Calculated properties

CoPdGe4 in R-3m, Va_Pd^× center, 24-atom cell by r²SCAN => mean outward shift of the defect site's first shell of neighbours -0.073 Å, largest shift of a host atom 0.307 Å
NbMnAu2 in P4/mmm, neutral Au-on-Mn antisite, 32-atom cell by PBEsol => mean outward shift of the defect site's first shell of neighbours 0.044 Å, largest shift of a host atom 0.061 Å
LaSF in P6_3/mmc, Va_S^× center, 24-atom cell by PBEsol => mean outward shift of the defect site's first shell of neighbours -0.016 Å, largest shift of a host atom 0.071 Å
Ir5In3 in Cmmm, Va_Ir^× center (site 2 of 3), 32-atom cell by r²SCAN => mean outward shift of the defect site's first shell of neighbours -0.009 Å, largest shift of a host atom 0.095 Å
Na2AcSbTe4 in P2/m, Te_Sb^× center, 32-atom cell by r²SCAN => mean outward shift of the defect site's first shell of neighbours 0.025 Å, largest shift of a host atom 0.086 Å
InAl2BP4 in Pm, In_B^× center, 32-atom cell by r²SCAN => mean outward shift of the defect site's first shell of neighbours 0.405 Å, largest shift of a host atom 0.449 Å
PtAuBi2 in R-3m, Va_Au^× center, 28-atom cell by r²SCAN => mean outward shift of the defect site's first shell of neighbours 0.073 Å, largest shift of a host atom 0.075 Å
Cs2GeBr6 in Fm-3m, Va_Ge^× center, 36-atom cell by r²SCAN => mean outward shift of the defect site's first shell of neighbours -0.019 Å, largest shift of a host atom 2.642 Å